Calculated properties

HISS predicts that the O-site F dopant in a-InGaZnO4 (O site, originally CN = 3 with r(O–Ga) = 1.83, 1.85 Å and r(O–Zn) = 1.96 Å) (remark: a learned potential made the glass; not checked against measurements; one site in one model; the ion has left its site, so it's more like an interstitial near a neutral vacancy) has a (+1/−1) CTL below the CBM of -0.34 eV.

r2SCAN+rVV10 gives the reaction O-SiCl3* + H2O → O-SiCl2(OH)* + HCl (co-reactant's ligand exchange; following O-H* + SiCl4 → O-SiCl3* + HCl; the grafted Si is bonded to one O of the surface) on OH-terminated α-cristobalite SiO2(101), 4.9 single SiOH/nm² (1.63 nm² surface cell) a r(Si-O), bond formed, in the product geometry of 1.62 Å and a r(H-O), bond formed, in the product geometry of 0.97 Å.

ωB97M-V//r2SCAN+rVV10 predicts that the reaction butanal → C4H7O* + H* (as an enolate) on amorphous HfO2 with 6.7 OH per nm² (1.19 nm² cell) (remark: not checked against measurements; one patch of a glass that a learned potential made) has a reaction energy to the adsorbed products relative to the separated reactants (annealed surface) of -0.86 eV.